Simulation summary

LiAu3Hf2 [P4mm]
functional: AM05
calculated energy band gap: 0.00 eV

GaNi2Zn [Fm-3m]
functional: r²SCAN
calculated energy band gap: 0.00 eV

Pb3Si5 [I-42m]
functional: GGA-PBEsol
ΔE_f: 0.37 eV per atom

TiWN [P31m]
functional: r²SCAN
a: 5.113 Å
lattice constant c: 4.784 Å
ρ: 11.30 g/cm3
mean distance to the closest neighbouring atom: 2.070 Å

ordered In0.5Al0.5P0.25As0.75 [R3m], +2.25% shear strain between [1-100] and [11-20]
functional: GFN1-xTB (tight binding)
E(ε) − E(0): 0.549 meV atom⁻¹
shear stress τ: 0.373 GPa

Mo3S5Te [Cm]
functional: rVV10
mean Mo-site bond distance (CN = 6): 2.492 Å

ScY2Mg [P4/mmm]
functional: MS-B86bl
volume: 29.1 Å^3/atom

ordered Ti2Mo0.5W0.5Al3 [C2/m]
functional: HSE
lowest optical phonon frequency at Γ (imaginary shown as negative): 120.5 1/cm